Calculated properties

gas-phase dissociative ionization e⁻ + SnH3(NHtBu) → SnH2(NHtBu) + H⁺ + 2 e⁻; B2GP-PLYP-D3(BJ)//ωB97X-D3(BJ) (remark: not checked against measurements); thermochemical reaction threshold ΔE(0 K) 16.53 eV
gas-phase dissociative ionization e⁻ + SiCl2(NHMe2) → SiCl(NHMe2)⁺ + Cl + 2 e⁻; B2GP-PLYP-D3(BJ)//ωB97X-D3(BJ) (remark: not checked against measurements); thermochemical reaction threshold ΔE(0 K) 10.27 eV
ionizing electron–Si₂HCl₅ collision producing SiCl₃ + SiHCl₂⁺ + 2e in the gas phase, parent molecule: pentachlorodisilane; r2SCAN-D4//ωB97X-D3(BJ) (remark: not checked against measurements); thermochemical reaction threshold ΔE(0 K) 10.91 eV
gas-phase dissociative ionization e⁻ + RhCp(PF3) → RhCp⁺ + PF3 + 2 e⁻; B2GP-PLYP-D3(BJ)//ωB97X-D3(BJ) (remark: not checked against measurements; a ground state's spin is unsure); thermochemical reaction threshold ΔE(0 K) 8.72 eV
gas-phase dissociative ionization e⁻ + SiCpH3 → SiCpH2⁺ + H + 2 e⁻; B2GP-PLYP-D3(BJ)//ωB97X-D3(BJ) (remark: not checked against measurements); thermochemical reaction threshold ΔE(0 K) 9.88 eV
gas-phase dissociative ionization e⁻ + ZnMe(OPh) → ZnMe + OPh⁺ + 2 e⁻; r2SCAN-D4//ωB97X-D3(BJ) (remark: not checked against measurements); thermochemical reaction threshold ΔE(0 K) 11.80 eV
the gas-phase dissociative electron attachment e⁻ + Y(OH) → Y + OH⁻; ωB97M-V//ωB97X-D3(BJ) (remark: not checked against measurements; an atom's spin-orbit lowering may be too small); thermochemical reaction threshold ΔE(0 K) 3.87 eV
gas-phase dissociative electron attachment e⁻ + GaMe3(C2H4) → GaMe2(C2H4) + CH3⁻; PBE0-D3(BJ)//ωB97X-D3(BJ) (remark: not checked against measurements); thermochemical reaction threshold ΔE(0 K) 2.59 eV
gas-phase ion-pair formation e⁻ + MoCp2(OH) → MoCp2⁺ + OH⁻ + e⁻; PBE0-D3(BJ)//ωB97X-D3(BJ) (remark: not checked against measurements); thermochemical reaction threshold ΔE(0 K) 7.24 eV
gas-phase dissociative ionization e⁻ + 4-ClC6H4NH2 → C6H4Cl (SMILES Clc1cc[c]cc1) + NH2⁺ + 2 e⁻, parent molecule: 4-chloroaniline; B2GP-PLYP-D3(BJ)//ωB97X-D3(BJ) (remark: this method's mean absolute error is over its lab check's limit); thermochemical reaction threshold ΔE(0 K) 15.53 eV
the gas-phase dissociative electron attachment e⁻ + GeMe3(tBu) → GeMe3 + tBu⁻; r2SCAN-D4//ωB97X-D3(BJ) (remark: not checked against measurements); thermochemical reaction threshold ΔE(0 K) 2.96 eV
gas-phase dissociative electron attachment e⁻ + Al(OiPr)2 → Al(OiPr) + OiPr⁻; PBE0-D3(BJ)//ωB97X-D3(BJ) (remark: not checked against measurements); thermochemical reaction threshold ΔE(0 K) 1.10 eV